Compound & Symmetry & Case & Theory & Computed direct band gap [eV] \\
\hline
B3N2P & I-4m2, No. 119 & -1.6% uniaxial strain along [110] & PBEsol+D3(BJ) & 1.470 \\